{"formula": "In4IrLa", "sg": "Pmma", "xc": "DFT-r2SCAN", "field gradient Vzz (Ir) [×10²¹ V/m²]": -7.00, "field gradient's asymmetry (Ir)": 0.25}
{"formula": "Sr5Bi2OS", "sg": "P4/mmm", "xc": "r²SCAN with spin–orbit coupling", "remark": "The undoped crystal's own electrons and holes change the coefficient by 10 μV/K or more up to 10¹⁸ per cm³ at 900 K, and the second set's often at heavier doping and lower temperature too. Those values hang on the gap, and on giving electrons and holes the same relaxation time. r2SCAN usually makes a gap too narrow. HSE06 gives these bands a gap of 0.90 eV", "undoped Seebeck coefficient (300 K) [μV/K]": 250}